Computed values

SnPtPd₂ (P4/mmm) was studied in r²SCAN, where its main component Vzz of the EFG tensor at Pt equals -19.1 ×10²¹ V/m² and its (Vxx − Vyy)/Vzz at the Pt site equals 0.00.

Sn₂PtBaGe (I4mm) was studied in r²SCAN, where its main component Vzz of the EFG tensor at Pt equals -7.68 ×10²¹ V/m² and its (Vxx − Vyy)/Vzz at the Pt site equals 0.00.

AuPSe (Pca2₁) was studied in r²SCAN+rVV10, where its main component Vzz of the EFG tensor at Au equals 24.1 ×10²¹ V/m², its (Vxx − Vyy)/Vzz at the Au site equals 0.18, its unsigned quadrupole coupling constant (QCC) of Au equals 319 MHz and its highest nuclear quadrupole resonance frequency of gold equals 160 MHz.

La2YIr (Pnma) was studied in r²SCAN, where its main component Vzz of the EFG tensor at Ir equals 19.6 ×10²¹ V/m², its (Vxx − Vyy)/Vzz at the Ir site equals 0.87, its unsigned quadrupole coupling constant (QCC) of Ir equals 388 MHz and its highest nuclear quadrupole resonance frequency of iridium equals 217 MHz.

Cu2AuF6 (C2/c) was studied in r²SCAN+U, where its main component Vzz of the EFG tensor at Au equals -13.1 ×10²¹ V/m² and its (Vxx − Vyy)/Vzz at the Au site equals 0.13.

OsLiNaCl₆ (P3̄1c) was studied in r²SCAN, where its main component Vzz of the EFG tensor at Os equals 38.2 ×10²¹ V/m², its (Vxx − Vyy)/Vzz at the Os site equals 0.07, its unsigned quadrupole coupling constant (QCC) of Os equals 795 MHz and its highest nuclear quadrupole resonance frequency of osmium equals 398 MHz.

Within r²SCAN, Ir₄CaGe₆ (I4̄2m) is found to have a main component Vzz of the EFG tensor at Ir of 9.67 ×10²¹ V/m² and a (Vxx − Vyy)/Vzz at the Ir site of 0.17.

Within r²SCAN, PtRhRu₂ (Pmma) is found to have a main component Vzz of the EFG tensor at Pt of 3.27 ×10²¹ V/m² and a (Vxx − Vyy)/Vzz at the Pt site of 0.27.

Within r²SCAN, OsRa₃O₆ (I4/m) is found to have a main component Vzz of the EFG tensor at Os of -16.7 ×10²¹ V/m², a (Vxx − Vyy)/Vzz at the Os site of 0.00, an unsigned quadrupole coupling constant (QCC) of Os of 346 MHz and a highest nuclear quadrupole resonance frequency of osmium of 173 MHz.

Zn₅Pt₄Ba₂ (Fmmm) was studied in r²SCAN, where its main component Vzz of the EFG tensor at Pt equals -12.6 ×10²¹ V/m² and its (Vxx − Vyy)/Vzz at the Pt site equals 0.42.

Within r²SCAN+rVV10, IrInSe₃ (C2/m) is found to have a main component Vzz of the EFG tensor at Ir of -11.9 ×10²¹ V/m², a (Vxx − Vyy)/Vzz at the Ir site of 0.67, an unsigned quadrupole coupling constant (QCC) of Ir of 235 MHz and a highest nuclear quadrupole resonance frequency of iridium of 126 MHz.

Fe3Ni6Ir (P21/m) was studied in r²SCAN, where its main component Vzz of the EFG tensor at Ir equals -5.00 ×10²¹ V/m², its (Vxx − Vyy)/Vzz at the Ir site equals 0.52, its unsigned quadrupole coupling constant (QCC) of Ir equals 98.6 MHz and its highest nuclear quadrupole resonance frequency of iridium equals 51.5 MHz.

Within r²SCAN+U+rVV10, WHgCl₆ (C2/m) is found to have a main component Vzz of the EFG tensor at Hg of 37.5 ×10²¹ V/m², a (Vxx − Vyy)/Vzz at the Hg site of 0.45, an unsigned quadrupole coupling constant (QCC) of Hg of 351 MHz, a highest nuclear quadrupole resonance frequency of mercury of 181 MHz and a (Vxx − Vyy)/Vzz at the W site of 0.00.

BaPdPt (Imma) was studied in r²SCAN, where its main component Vzz of the EFG tensor at Pt equals -32.7 ×10²¹ V/m² and its (Vxx − Vyy)/Vzz at the Pt site equals 0.04.

IrRhHf₂ (Cmcm) was studied in r²SCAN, where its main component Vzz of the EFG tensor at Ir equals 22.1 ×10²¹ V/m², its (Vxx − Vyy)/Vzz at the Ir site equals 0.39, its unsigned quadrupole coupling constant (QCC) of Ir equals 437 MHz and its highest nuclear quadrupole resonance frequency of iridium equals 224 MHz.

AlGaIrRu (Pmmm) was studied in r²SCAN, where its main component Vzz of the EFG tensor at Ir equals 11.8 ×10²¹ V/m² and its (Vxx − Vyy)/Vzz at the Ir site equals 0.30.

Within r²SCAN, MoSi2-type Au2Al (I4/mmm) is found to have a main component Vzz of the EFG tensor at Au of -17.4 ×10²¹ V/m², a (Vxx − Vyy)/Vzz at the Au site of 0.00, an unsigned quadrupole coupling constant (QCC) of Au of 230 MHz and a highest nuclear quadrupole resonance frequency of gold of 115 MHz.

Within r²SCAN, AlMnPt₂ (P4/mmm) is found to have a main component Vzz of the EFG tensor at Pt of -13.3 ×10²¹ V/m² and a (Vxx − Vyy)/Vzz at the Pt site of 0.67.

Within r²SCAN, AuCaSi (P6̄m2) is found to have a main component Vzz of the EFG tensor at Au of 42.4 ×10²¹ V/m² and a (Vxx − Vyy)/Vzz at the Au site of 0.00.

Ir₂RuMg₂Sc₅ (P4/mbm) was studied in r²SCAN, where its main component Vzz of the EFG tensor at Ir equals 7.35 ×10²¹ V/m², its (Vxx − Vyy)/Vzz at the Ir site equals 0.79, its unsigned quadrupole coupling constant (QCC) of Ir equals 145 MHz and its highest nuclear quadrupole resonance frequency of iridium equals 79.7 MHz.

Within r²SCAN, Pt₄PdCo₄ (I4/mmm) is found to have a main component Vzz of the EFG tensor at Pt of -6.07 ×10²¹ V/m² and a (Vxx − Vyy)/Vzz at the Pt site of 0.44.

Within r²SCAN, Pt₇Ni₂Co₂ (P1̄) is found to have a main component Vzz of the EFG tensor at Co of -3.06 ×10²¹ V/m².

Within r²SCAN, OsCdAc₂O₈ (P1̄) is found to have a main component Vzz of the EFG tensor at Os of -10.1 ×10²¹ V/m² and a (Vxx − Vyy)/Vzz at the Os site of 0.77.

Zn₁₁AuSc (C2/m) was studied in r²SCAN, where its main component Vzz of the EFG tensor at Au equals -5.54 ×10²¹ V/m² and its (Vxx − Vyy)/Vzz at the Au site equals 0.93.